Ag2Zn2AlGaTe6 in #1 by TASK (remark: doubtful) -> directionally averaged hole effective mass (harmonic mean) 0.652 mₑ
In2B2NAs3 in #38, pressure: 9 GPa by r2SCAN -> lattice constant a 2.750 angstrom, b-axis length 7.069 angstrom, cell length c 13.05 angstrom, crystal density 6.418 g/cm³, mean nearest-neighbor separation 2.011 angstrom, min. N–1NN distance 1.496 angstrom
InBP2 in P3m1 by PBEsol -> volume per atom 17.7 Å³/atom
Ag4Mg5Ga in #123 by vdW-DF-cx -> calculated energy band gap 0.00 eV
ZrFeCo4 in #216, (001) biaxial strain, ε = -3.6% by LDA -> net magnetic moment μ 1.11 μ_B/atom
MnPd5As in #123, (001) biaxial strain, ε = -2% by PBEsol (remark: not the ground state) -> net magnetic moment μ 0.00 μ_B/atom
D019 Fe3Ga, 120° spin structure by PBEsol -> mean nearest-neighbor separation 2.471 angstrom
Tl2HfBr5I in I4mm by r2SCAN+rVV10 -> strong optical absorption onset E_onset at 10 μm⁻¹ 3.271 eV, optical reflectivity at a wavelength of 589 nm 16.59 %, refractive index at 589 nm 2.374, k at 589 nm 0.000, refractive index at 193 nm 1.964, k at 193 nm 1.658
LiMnSb in #129 by HSE06 (remark: not the ground state) -> calculated energy band gap 0.00 eV
Sn6Si3C in #119, pressure: 4 GPa by SG4 -> volume per atom 24.1 Å³/atom
CSe2 in R-3m by r2SCAN+D3(BJ) -> directionally averaged hole effective mass (harmonic mean) 0.762 mₑ, elastic stiffness c11 9.93 GPa, elastic stiffness c12 6.28 GPa, elastic stiffness c13 0.14 GPa, elastic stiffness c33 26.33 GPa
Sr2Ge3Se8 in #12, pressure: 4 GPa by PBEsol -> volume per atom 24.3 Å³/atom
KBa2O6Br in Fm-3m by PBEsol -> Hill shear modulus 38.95 GPa, isotropic Young's modulus in the Voigt–Reuss–Hill (VRH) scheme 101.7 GPa, elastic stiffness c11 183.1 GPa, elastic stiffness c12 39.52 GPa, elastic stiffness c44 25.22 GPa
UIrSi in #62, (001) in-plane biaxial strain of +1.5%, no out-of-plane cell relaxation by MACE-MPA-0 (machine-learned potential) -> strain energy 7.994 meV atom⁻¹, avg. in-plane stress (+ = tension) 4.598 GPa
HgZn3STe3 in R3m, -0.75% biaxial strain in the (0001) plane by PBEsol -> strain energy 0.985 meV atom⁻¹, avg. in-plane stress (+ = tension) -0.698 GPa
CdFe2O4 in Imma by HSE06 -> incompressibility 177 GPa
Cu2SnTe3 in #44 by r2SCAN -> volume per atom 28.7 Å³/atom
LaCuPO in #166 by mBEEF (remark: doubtful: it includes the strain energy of another functional's geometry) -> E_form -1.89 eV per atom
Pt2GaSn in #43 by MACE-MPA-0 (machine-learned potential) -> frequency of the lowest Γ-point optical mode (negative values denote imaginary frequencies) 32.81 1/cm
SnSi5N8 in #216 by PBEsol -> E_form -0.91 eV per atom
AuTaBr6 in #148, pressure: 8 GPa by HSE06 -> ΔV/V_0 -19.55 %
HCoOCl in #186, parallel (FM) spin order by PBEsol (remark: doubtful) -> lattice constant a 3.277 angstrom, cell length c 10.28 angstrom
YbZnSbF in #129, in the EuZnSbF lattice by r2SCAN -> strong optical absorption onset E_onset at 10 μm⁻¹ 2.182 eV, optical reflectivity at a wavelength of 589 nm 37.91 %, refractive index at 589 nm 4.177, k at 589 nm 0.330, refractive index at 193 nm 0.654, k at 193 nm 1.760
Ta3WCN2 in #44 by BEEF-vdW -> calculated energy band gap 0.00 eV
Sn2NiF6 in #147, spin-unpolarized by LDA+U (remark: doubtful: it includes the strain energy of another functional's geometry) -> relative energy E_rel (FM-initialized state taken as zero) 2666 meV per Ni atom
In2Al4N3Sb3 in #8 by r2SCAN -> E_form -0.44 eV per atom
NbIr8 in #139 by SevenNet-0 (machine-learned potential) -> volume per atom 14.9 Å³/atom
Cu6GaSb in #25, pressure: 15 GPa by r2SCAN -> longest Ga–X distance (X = first-shell neighbor) 2.637 angstrom, ΔV/V_0 -8.932 %
LaCoC2 in #129 by r2SCAN -> DOS within ~0.2 eV of E_F 0.224 states/eV per atom
Sr4Ti3O10 in I4/mmm, at 9 GPa by r2SCAN -> lattice constant a 3.848 angstrom, cell length c 27.73 angstrom, crystal density 5.292 g/cm³, mean nearest-neighbor separation 2.076 angstrom, min. Sr–1NN distance 2.410 angstrom, longest Sr–X distance (X = first-shell neighbor) 2.737 angstrom [expt.: Sr4Ti3O10 (Ruddlesden-Popper n=3, I4/mmm) at ambient pressure: a = 3.9 Å]
Ta3WC4 in #221 by TM -> volume per atom 10.8 Å³/atom
Ga2AlB2N5 in Imm2, +3.6% shear strain between [010] and [001] by r2SCAN -> strong optical absorption onset E_onset at 10 μm⁻¹ 4.913 eV, optical reflectivity at a wavelength of 589 nm 15.08 %, refractive index at 589 nm 2.269, k at 589 nm 0.000, refractive index at 193 nm 2.791, k at 193 nm 0.490